Q: What does DFT (r2SCAN) give for the (10-10) surface of Fe8Ga (R-3)?
A: The work function is 4.77 eV.

Task: estimate the DFT (r2SCAN) result for the Tc$_3$Co (10$\bar{1}$0) surface (P6$_3$/mmc, hexagonal).
Answer: work function 4.68 eV

Task: estimate the r2SCAN+rVV10 result for the MgSb$_2$ (011) surface (Immm, orthorhombic).
Answer: work function 4.61 eV

Task: estimate the DFT (r2SCAN) result for the Zr$_2$IrAl$_3$ (02$\bar{2}$1) surface (R$\bar{3}$m, rhombohedral).
Answer: work function 4.02 eV

Q: What does DFT (r2SCAN) give for the AuLa3N (001) surface (#62)?
A: The work function is 2.33 eV.

Task: estimate the DFT (r2SCAN) result for the UAl$_4$ (101) surface (Imma, orthorhombic).
Answer: work function 3.97 eV

Task: estimate the DFT (r2SCAN) result for the Pt$_3$Si$_2$ (100) surface (Cmcm, orthorhombic).
Answer: work function 5.03 eV

Task: estimate the vdW-DF3-opt2 result for the TaTe$_5$ (010) surface (Cmcm, orthorhombic).
Answer: work function 4.42 eV

Q: What does r2SCAN+rVV10 give for the TlPb$_2$Se$_3$ (103) surface (Immm, orthorhombic)?
A: The work function is 4.40 eV.

Task: estimate the DFT (r2SCAN) result for the (110) surface of Ho3AlN (Pm-3m).
Answer: work function 2.69 eV

Task: estimate the r2SCAN+rVV10 result for the PbTb5Te4 (001) surface (#87).
Answer: work function 3.24 eV

Q: What does DFT (r2SCAN) give for the FeCoB (101) surface (Fmmm, orthorhombic)?
A: The work function is 4.40 eV.

Q: What does r2SCAN+rVV10 give for the (101) surface of Sc4SbTe4 (C2/m)?
A: The work function is 4.06 eV.

Task: estimate the DFT (r2SCAN) result for the Sm$_2$ErGa$_2$ (100) surface (P4/mbm, tetragonal).
Answer: work function 3.28 eV

Q: What does r2SCAN+rVV10 give for the Pd$_3$Se$_8$ (11$\bar{2}$0) surface (R$\bar{3}$, rhombohedral)?
A: The work function is 5.18 eV.

Task: estimate the DFT (r2SCAN) result for the ordered TiGe$_{1.5}$Si$_{0.5}$ (113) surface (Pmma, orthorhombic).
Answer: work function 4.49 eV

Task: estimate the DFT (r2SCAN) result for the Zr$_2$CoNi (331) surface (Fm$\bar{3}$m, cubic).
Answer: work function 3.56 eV

Task: estimate the DFT (r2SCAN) result for the MgPd$_2$ (010) surface (Pnma, orthorhombic).
Answer: work function 4.25 eV

Task: estimate the DFT (r2SCAN) result for the Cu$_8$Au$_2$Si (51$\bar{1}$) surface (C2/m, monoclinic).
Answer: work function 4.94 eV

Task: estimate the DFT (r2SCAN) result for the Ti$_3$Mn$_2$Rh (10$\bar{1}$0) surface (P$\bar{3}$m1, trigonal).
Answer: work function 3.78 eV

Q: What does DFT (r2SCAN) give for the Hf$_2$Cr$_2$C$_3$ (101) surface (C2/m, monoclinic)?
A: The work function is 3.78 eV.

Task: estimate the DFT (r2SCAN) result for the Hf$_3$Al (0001) surface (P6$_3$/mmc, hexagonal).
Answer: work function 4.18 eV

Task: estimate the DFT-LDA result for the Nb$_5$C$_2$ (31$\bar{1}$) surface (C2/c, monoclinic).
Answer: work function 3.55 eV

Q: What does DFT (r2SCAN) give for the (101) surface of Ti2Ni2Ga (P42/mnm) (no spin)?
A: The work function is 4.06 eV.

Q: What does DFT (r2SCAN) give for the Sc$_6$AsSe$_5$ (131) surface (C2/m, monoclinic)?
A: The work function is 3.07 eV.

Task: estimate the DFT (r2SCAN) result for the CsCl-type TmCd (110) surface (Pm$\bar{3}$m, cubic).
Answer: work function 3.81 eV

Q: What does DFT (r2SCAN) give for the (111) surface of Fe6CoSi (P4/mmm)?
A: The work function is 4.17 eV.

Q: What does DFT (r2SCAN) give for the Cu$_4$AgZn$_5$ (105) surface (P4/mmm, tetragonal)?
A: The work function is 4.76 eV.

Task: estimate the r2SCAN+rVV10 result for the TiMoTc$_2$ (221) surface (Fm$\bar{3}$m, cubic).
Answer: work function 4.14 eV

Q: What does DFT (r2SCAN) give for the full-Heusler Co$_2$TiSn (221) surface?
A: The work function is 3.82 eV.

Q: What does r2SCAN+rVV10 give for the (132) surface of CeRu2CP (Cmcm)?
A: The work function is 3.56 eV.

Q: What does DFT (r2SCAN) give for the La$_3$ZnN (120) surface (Pnma, orthorhombic)?
A: The work function is 2.45 eV.